Simulation summary

formula & case & theory & remark & result \\
\hline
reaction CH$_2$CCHCH* + O* → CHCHCCH* + OH* on the Ru(10-15) surface & - & harmonic transition-state theory on optB88-vdW//rev-vdW-DF2 & the same calculation in rev-vdW-DF2 missed its lab check on barriers & log10 of the forward rate coefficient in s⁻¹ per surface site at 200 °C, for unit coverages of the reactants -0.3; log10 of the forward rate coefficient in s⁻¹ per surface site at 300 °C, for unit coverages of the reactants 2.0; log10 of the forward rate coefficient in s⁻¹ per surface site at 400 °C, for unit coverages of the reactants 3.7; log10 of the reverse rate constant in s⁻¹ at 300 °C, per site at unit coverages 2.9 \\
reaction acac* + HI* → Hacac* + I* on Mo(110) & Hacac: acetylacetone (enol), acac: acetylacetonate & harmonic transition-state theory on rev-vdW-DF2 & this method missed its lab check on barriers & log10 of the forward rate coefficient in s⁻¹ per surface site at 200 °C, for unit coverages of the reactants 11.5; log10 of the forward rate coefficient in s⁻¹ per surface site at 300 °C, for unit coverages of the reactants 11.7; log10 of the forward rate coefficient in s⁻¹ per surface site at 400 °C, for unit coverages of the reactants 11.7; log10 of the reverse rate constant in s⁻¹ at 300 °C, per site at unit coverages 3.0 \\
the reaction CH3C(O)2CHC(CH3)O* → acac* + O* on Ir(211) & acac: acetylacetonate & harmonic transition-state theory on optB88-vdW//rev-vdW-DF2 & the same calculation in rev-vdW-DF2 missed its lab check on barriers & log10(k$_1$/s⁻¹), forward step, T = 200 °C 10.6; log10(k$_1$/s⁻¹), forward step, T = 300 °C 11.1; log10(k$_1$/s⁻¹), forward step, T = 400 °C 11.5; log10 of the reverse rate constant in s⁻¹ at 300 °C, per site at unit coverages -0.8 \\
the reaction H2* → 2 H* on Rh(111) precovered with 7.9 O per nm² & 1.01 nm² cell & harmonic transition-state theory on rev-vdW-DF2 & this method missed its lab check on clean surfaces' barriers; the layer rearranges into a higher form than its reference, and a lower one may exist; the search may have missed a lower arrangement of the layer; getting through the layer probably has a higher barrier & log10(k$_1$/s⁻¹), forward step, T = 200 °C 8.3; log10(k$_1$/s⁻¹), forward step, T = 300 °C 8.6; log10(k$_1$/s⁻¹), forward step, T = 400 °C 8.9; log10 of the reverse rate constant in s⁻¹ at 300 °C, per site at unit coverages 9.0; log10 of the reactive sticking coefficient at 300 °C, neglecting site blocking by the layer -2.9 \\
reaction C6H6* → cyclo[CCHCHCHCHCH]* + H* on Si-terminated tetragonal MoSi2(112) & - & harmonic transition-state theory on optB88-vdW//rev-vdW-DF2 & the same calculation in rev-vdW-DF2 missed its lab check on barriers & log10(k$_1$/s⁻¹), forward step, T = 200 °C 1.9; log10(k$_1$/s⁻¹), forward step, T = 300 °C 4.2; log10(k$_1$/s⁻¹), forward step, T = 400 °C 5.7; log10 of the reverse rate constant in s⁻¹ at 300 °C, per site at unit coverages -1.4; log10 of the reactive sticking probability at 300 °C -5.7 \\
carbon-depositing step CH$_3$C* → CH$_3$* + C* on the (110) face of tungsten & - & harmonic transition-state theory on RPBE//rev-vdW-DF2 & - & log10(k$_1$/s⁻¹), forward step, T = 200 °C -6.5; log10(k$_1$/s⁻¹), forward step, T = 300 °C -3.0; log10(k$_1$/s⁻¹), forward step, T = 400 °C -0.6; log10 of the reverse rate constant in s⁻¹ at 300 °C, per site at unit coverages 0.2 \\
dissociation of adsorbed Al(C$_2$H$_5$)Br into adsorbed AlBr and C$_2$H$_5$ on the Al-terminated Al$_3$Ta(110) surface & - & harmonic transition-state theory on rev-vdW-DF2 & this method missed its lab check on barriers; the saddle has no imaginary mode on a rigid slab & log10(k$_1$/s⁻¹), forward step, T = 200 °C 3.4; log10(k$_1$/s⁻¹), forward step, T = 300 °C 4.9; log10(k$_1$/s⁻¹), forward step, T = 400 °C 6.0 \\